Simulation summary

- Mo₃Si (Pm3̄n), Beᵢ center: DFT-r2SCAN (remark: not checked against measurements) solution energy of Be relative to bulk Be 4.56 eV
- Zr (P6₃/mmc), Ca_Zr center: PBEsol on r²SCAN geometries (remark: not checked against measurements) solution energy of Ca relative to bulk Ca 1.00 eV
- Mo atom inserted into amorphous Al₂SiO₅, q = +2 e, Fermi level in mid-gap, arithmetic mean over the global-minimum sites of the cells: r²SCAN+rVV10 on r²SCAN geometries (remark: not checked against measurements; a learned potential made the glass) solution energy relative to bulk Mo 2.34 eV, E_sol vs. isolated Mo atom -3.65 eV
- WN (Pm3̄m), Cᵢ center, C in its ground-state site, adjacent to 6 W, carbon reference state: diamond: DFT-r2SCAN (remark: not checked against measurements) E_sol (no ZPE) 0.17 eV
- NiSi₂ (Fm3̄m), Beᵢ center: optB86b-vdW on r²SCAN geometries (remark: not checked against measurements) solution energy of Be relative to bulk Be 2.40 eV
- Ag atom inserted into amorphous HfO₂, q = +1 e, Fermi level in mid-gap, arithmetic mean over the global-minimum sites of the cells: PBEsol on r²SCAN geometries (remark: not checked against measurements; a learned potential made the glass; the glass settled further in some cells) solution energy relative to bulk Ag 1.30 eV, E_sol vs. isolated Ag atom -1.78 eV
- an extra Cu atom in amorphous TaC, relaxed from the largest voids, mean over sites: DFT-r2SCAN (remark: not checked against measurements; a learned potential made the glass; an estimate, as the glass settled further at some sites; the glass settled further at some sites) solution energy relative to bulk Cu 0.00 eV
- TiSi₂ (Cmcm), Mn_Ti center: PBEsol on r²SCAN geometries (remark: not checked against measurements) defect formation energy of dissolved Mn, chemical potentials fixed by bulk Mn and bulk Ti 2.09 eV